Simulation summary

tetragonal (P4mm) BaTiO₃(001) sandwiched between short-circuited Ir(001) electrodes, 17 cation planes thick, ending in BaO, fcc Ir strained to fit the film, abrupt single-domain model; PBEsol on r2SCAN+rVV10 geometries (remark: not checked against measurements; carriers spilled into the film in r2SCAN+rVV10, so barriers and fields reflect a pinned band edge, not the interface); Ez in the film (+z along the out-of-plane polarization) 2.7 MV/cm
ferroelectric orthorhombic (Pca2_1) Hf₀.₅Zr₀.₅O₂(001) sandwiched between short-circuited Si-terminated MoSi₂(001) electrodes, 8 cation planes thick, ordered alloy, tetragonal MoSi2 strained to fit the film, abrupt single-domain model, polarization counted from cubic fluorite; TASK on r2SCAN+rVV10 geometries (remark: not checked against measurements); Ez in the film (+z along the out-of-plane polarization) 4.5 MV/cm
a shorted capacitor of tetragonal (P4mm) BaTiO3 (001) between RuO2-ended SrRuO3(001) electrodes, 17 cation planes thick, ending in BaO, cubic perovskite SrRuO3 strained to fit the film, abrupt single-domain model, with Ca in place of all the outermost cations at its top interface, polarized away from the top interface; TASK on r2SCAN+rVV10 geometries (remark: not checked against measurements; sensitive to spin; a band edge is near the Fermi level in r2SCAN+rVV10, so carriers may spill into the film); Ez in the film (+z along the out-of-plane polarization) -2.7 MV/cm
shorted metal-ferroelectric-metal structure of Pca2_1 Hf₀.₅Zr₀.₅O₂(001) with Pt(110) as top and bottom electrodes, idealized single-domain stack with sharp interfaces, ordered alloy film of 8 cation planes, its in-plane lattice imposed on cubic close-packed Pt, polarization taken as the change from cubic fluorite; RPBE on r2SCAN+rVV10 geometries (remark: not checked against measurements; the electrode is strained by up to 5.7%; an electrode reconstructed); Ez in the film (+z along the out-of-plane polarization) 2.7 MV/cm
(001)-oriented o-ZrO₂ (Pca2_1) between two shorted LaNiO₃(001) electrodes terminated by NiO₂ planes, 8 cation planes thick, cubic perovskite LaNiO3 strained to fit the film, abrupt single-domain model, polarization counted from cubic fluorite; LDA on r2SCAN+rVV10 geometries (remark: not checked against measurements; the electrode is strained by up to 5.7%; an electrode reconstructed; carriers spilled into the film in r2SCAN+rVV10, so barriers and fields reflect a pinned band edge, not the interface); Ez in the film (+z along the out-of-plane polarization) -1.2 MV/cm
short-circuited capacitor of tetragonal P4mm BaTiO₃(001) with TiC(001) electrodes, 17 cation planes thick, ending in TiO2, rock-salt TiC strained to fit the film, abrupt single-domain model; LDA on r2SCAN+rVV10 geometries (remark: not checked against measurements; the electrode is strained by up to 8.2%; carriers spilled into the film in r2SCAN+rVV10, so barriers and fields reflect a pinned band edge, not the interface); Ez in the film (+z along the out-of-plane polarization) -2.2 MV/cm
short-circuited NbN(111)/AlN(0001)/NbN(111) capacitor with a wurtzite film and Nb-terminated electrodes, 8-cation-layer monodomain film, abrupt interfaces, NaCl-type NbN strained to match; RPBE on r2SCAN+rVV10 geometries (remark: not checked against measurements; an electrode reconstructed); Ez in the film (+z along the out-of-plane polarization) -2.7 MV/cm
slab of hexagonal wurtzite GaN(0001) in contact on both sides with the Zr-terminated surface of short-circuited ZrB₂(0001) electrodes, tFE = 8 cation layers, ZrB₂ (AlB₂ type) strained to match the FE, single domain, abrupt metal/FE interfaces; r2SCAN+rVV10 (remark: not checked against measurements; carriers spilled into the film in r2SCAN+rVV10, so barriers and fields reflect a pinned band edge, not the interface); Ez in the film (+z along the out-of-plane polarization) 9.2 MV/cm
WN/o-Hf₀.₅Zr₀.₅O₂/WN stack in short circuit ((111)-oriented Pca2_1 film, N-terminated (0001) electrodes), 6 cation layers thick, ordered alloy, NiAs-type WN strained to match the film, abrupt interfaces, single domain, polarization relative to cubic fluorite; r2SCAN+rVV10 (remark: not checked against measurements; an electrode reconstructed); Ez in the film (+z along the out-of-plane polarization) 4.0 MV/cm
shorted metal-ferroelectric-metal structure of Pca2_1 Hf₀.₅Zr₀.₅O₂(001) with Ni(110) as top and bottom electrodes, idealized single-domain stack with sharp interfaces, ordered alloy film of 8 cation planes, its in-plane lattice imposed on cubic close-packed Ni, polarization taken as the change from cubic fluorite; r2SCAN+rVV10 (remark: not checked against measurements); Ez in the film (+z along the out-of-plane polarization) 3.3 MV/cm
shorted metal-insulator-metal capacitor with CoSi₂(110) electrodes and a wurtzite AlN(0001) dielectric, film thickness 8 cation planes, fluorite CoSi₂ electrodes strained to the film, sharp interfaces, single domain; LDA on r2SCAN+rVV10 geometries (remark: not checked against measurements); Ez in the film (+z along the out-of-plane polarization) 5.7 MV/cm
WN/o-HfO₂/WN stack in short circuit ((001)-oriented Pca2_1 film, W-terminated (0001) electrodes), single-domain film of 8 cation layers, sharp interfaces, WN (NiAs structure) strained to the film lattice, P relative to cubic fluorite; RPBE on r2SCAN+rVV10 geometries (remark: not checked against measurements; the electrode is strained by up to 6.7%); Ez in the film (+z along the out-of-plane polarization) 2.3 MV/cm
short-circuited TaN(111)/Zn₀.₆₇Mg₀.₃₃O(0001)/TaN(111) capacitor with a wurtzite film and Ta-terminated electrodes, t = 8 cation layers, cation-ordered alloy (minority species in zigzag chains), TaN (B1) strained to lattice-match the film, monodomain state; r2SCAN+rVV10 (remark: not checked against measurements; an interface reacted; carriers spilled into the film in r2SCAN+rVV10, so barriers and fields reflect a pinned band edge, not the interface); Ez in the film (+z along the out-of-plane polarization) -2.6 MV/cm
shorted metal-ferroelectric-metal structure of Pca2_1 Hf₀.₅Zr₀.₅O₂(001) with Al(110) as top and bottom electrodes, idealized single-domain stack with sharp interfaces, ordered alloy film of 8 cation planes, its in-plane lattice imposed on cubic close-packed Al, polarization taken as the change from cubic fluorite; TASK on r2SCAN+rVV10 geometries (remark: not checked against measurements; the electrode is strained by up to 6.9%; an electrode reconstructed); Ez in the film (+z along the out-of-plane polarization) 1.9 MV/cm
shorted metal-ferroelectric-metal structure of Pca2_1 Hf₀.₅Zr₀.₅O₂(111) with Ru(0001) as top and bottom electrodes, 6 cation planes thick, ordered alloy, hcp Ru strained to fit the film, abrupt single-domain model, polarization counted from cubic fluorite, with La in place of all the outermost cations and 1/2 O removed for each outermost cation at its top interface, polarized away from the top interface; r2SCAN+rVV10 (remark: not checked against measurements); Ez in the film (+z along the out-of-plane polarization) -3.2 MV/cm
short-circuited TiN(111)/Al₀.₆₇Sc₀.₃₃N(0001)/TiN(111) capacitor with a wurtzite film and Ti-terminated electrodes, 8 cation planes thick, ordered alloy with zigzag chains of the rarer cation, at +2% biaxial strain, rock-salt TiN strained to fit the film, abrupt single-domain model; r2SCAN+rVV10 (remark: not checked against measurements); Ez in the film (+z along the out-of-plane polarization) 6.1 MV/cm
short-circuited Ta(110)/wurtzite AlN(0001)/Ta(110) capacitor, single-domain slab with 8 cation planes, bcc tantalum strained to fit it, atomically abrupt interfaces; PBEsol on r2SCAN+rVV10 geometries (remark: not checked against measurements); Ez in the film (+z along the out-of-plane polarization) 3.1 MV/cm
a shorted capacitor of polar (Pca21) Hf0.5Zr0.5O2 (001) between W(110) electrodes, 8 cation planes thick, ordered alloy, at -2% biaxial strain, bcc W strained to fit the film, abrupt single-domain model, polarization counted from cubic fluorite; RPBE on r2SCAN+rVV10 geometries (remark: not checked against measurements); Ez in the film (+z along the out-of-plane polarization) 1.2 MV/cm
short-circuited Mo(110)/wurtzite AlN(0001)/Mo(110) capacitor, single-domain slab with 12 cation planes, bcc molybdenum strained to fit it, atomically abrupt interfaces; TASK on r2SCAN+rVV10 geometries (remark: not checked against measurements); Ez in the film (+z along the out-of-plane polarization) 2.5 MV/cm
a shorted capacitor of tetragonal (P4mm) BaTiO3 (001) between Ag(001) electrodes, 17 cation planes thick, ending in TiO2, fcc Ag strained to fit the film, abrupt single-domain model; PBEsol on r2SCAN+rVV10 geometries (remark: not checked against measurements; sensitive to the k-mesh; sensitive to spin; carriers spilled into the film in r2SCAN+rVV10, so barriers and fields reflect a pinned band edge, not the interface); Ez in the film (+z along the out-of-plane polarization) -0.2 MV/cm
a shorted capacitor of wurtzite AlN (0001) between Zr-ended ZrB2(0001) electrodes, 8 cation planes thick, AlB2-type ZrB2 strained to fit the film, abrupt single-domain model; PBEsol in Quantum ESPRESSO on r2SCAN+rVV10 geometries (remark: not checked against measurements); Ez in the film (+z along the out-of-plane polarization) 11.8 MV/cm
a shorted capacitor of tetragonal (P4mm) BaTiO3 (001) between TiN(001) electrodes, 16 cation planes thick, ending in TiO2 below and BaO above, rock-salt TiN strained to fit the film, abrupt single-domain model, polarized toward the top interface; RPBE on r2SCAN+rVV10 geometries (remark: not checked against measurements; the electrode is strained by up to 6.1%; carriers spilled into the film in r2SCAN+rVV10, so barriers and fields reflect a pinned band edge, not the interface); Ez in the film (+z along the out-of-plane polarization) -0.6 MV/cm
short-circuited NiSi₂(111)/Al₀.₇₅Sc₀.₂₅N(0001)/NiSi₂(111) capacitor with a wurtzite film and Si-terminated electrodes, 8 cation planes thick, ordered alloy with zigzag chains of the rarer cation, fluorite-type NiSi2 strained to fit the film, abrupt single-domain model; RPBE on r2SCAN+rVV10 geometries (remark: not checked against measurements); Ez in the film (+z along the out-of-plane polarization) -0.5 MV/cm
short-circuited NiSi₂(111)/AlN(0001)/NiSi₂(111) capacitor with a wurtzite film and Si-terminated electrodes, film thickness 8 cation planes, fluorite NiSi₂ electrodes strained to the film, sharp interfaces, single domain; RPBE on r2SCAN+rVV10 geometries (remark: not checked against measurements; the electrode is strained by up to 5.8%; an electrode reconstructed); Ez in the film (+z along the out-of-plane polarization) 5.4 MV/cm